With RPBE on rescaled r2SCAN geometries, we obtain for the B-P pair (interstitial B and P on Cu's site) in Cu (Fm-3m) (108-site supercell, 1.86 Å apart, sharing no host neighbours, B beside 5 Cu) (remark: not checked against measurements; the lone B has another site of nearly the same energy) a binding energy E$_{b}$ (positive values indicate an attractive interaction) of 0.480 eV.
Calculations on a lone Ca atom on a free-standing graphene membrane with a 21.8° tilt grain boundary consisting of pentagons and heptagons with r2SCAN+rVV10 (remark: this method missed its lab check) yield an adsorption energy at the most stable site, relative to the isolated atom (positive = bound) of 2.10 eV, a saddle-point energy for passing through, measured from the free-atom limit of 7.82 eV, an energy relative to bulk Ca at its deepest site of 0.14 eV, a transition-state energy for passing through the sheet, relative to bulk Ca of 10.06 eV, a relative energy of the deepest site (zero: adatom on pristine sheet) of -0.90 eV and a ΔE$_{TS}$ for passing through the sheet (ref. adatom on pristine sheet) of 9.02 eV.
Calculations on the Cu-F complex (substitutional Cu and off-center substitutional F on two Al sites) in aluminium (No. 225) (108-site cell, d$_{pair}$ = 2.40 Å, site-to-site distance 2.82 Å, no host neighbors in common, CN(F–Al) = 2) with RPBE on rescaled r2SCAN geometries (remark: the same calculation in r2SCAN missed its lab check on indium's pairs in Cu and Ag; takes r2SCAN's k-mesh correction, which is too large for this functional; may include binding to the vacancy beside F; may not be converged with the k-mesh) yield a binding energy E$_{b}$ (positive values indicate an attractive interaction) of 0.125 eV.
With HSE06+rVV10 on r2SCAN+rVV10 geometries, we obtain for Zn (single atom) / free-standing pristine hexagonal SiO$_{2}$ bilayer (remark: the same calculation in r2SCAN+rVV10 missed its lab check) an adsorption energy at the most stable site, relative to the isolated atom (positive = bound) of 0.12 eV and a saddle-point energy for passing through, measured from the free-atom limit of 0.97 eV.
Calculations on single Cr atom on suspended single-layer 1T-PtSe$_{2}$ with one V_Se in the top face with HSE06+rVV10 on r2SCAN+rVV10 geometries (remark: the same calculation in r2SCAN+rVV10 missed its lab check; a lower state that displaces an atom of the sheet isn't counted) yield an adsorption energy at the most stable site, relative to the isolated atom (positive = bound) of 3.44 eV and a relative energy of the deepest site (zero: adatom on pristine sheet) of -1.92 eV.
With r2SCAN+rVV10, we obtain for one Rh atom on substrate-free graphene with a hexagonal six-atom vacancy whose 6 undercoordinated edge atoms are exchanged for N (remark: this method missed its lab check) an adsorption energy at the most stable site, relative to the isolated atom (positive = bound) of 4.53 eV, an energy relative to bulk Rh at its deepest site of 1.26 eV and a relative energy of the deepest site (zero: adatom on pristine sheet) of -3.13 eV.